Computed values

monoclinic HfO2(-111) hydroxylated to 2.3 OH/nm² at terminal sites and 2.3 OH/nm² at bridging sites, tricarbonyl(trimethylenemethane)ruthenium adsorbed, 1.31 nm² cell
functional: rev-vdW-DF2//r2SCAN+rVV10
remark: not checked against measurements
E_ads of the molecule (negative = bound): -0.66 eV

clean TiN(100), dicarbonyl(cyclopentadienyl)(ethyl)ruthenium adsorbed on a full inhibitor layer of aniline (bound by aniline → C6H6N* + ½ H2; 4.5 per nm²), less one molecule per cell,, 1.78 nm² cell
functional: r2SCAN+rVV10
remark: not checked against measurements
E_ads of the molecule (negative = bound): -0.88 eV

bare W(110), H2O adsorbed on a full inhibitor layer of isopropanol (bound by iPrOH → C3H7O* + ½ H2; 4.0 per nm²), 1.48 nm² cell
functional: rev-vdW-DF2//r2SCAN+rVV10
remark: r2SCAN+rVV10 missed its lab check on layers' densities and losses; includes a rearrangement of the surface
E_ads of the molecule (negative = bound): -0.43 eV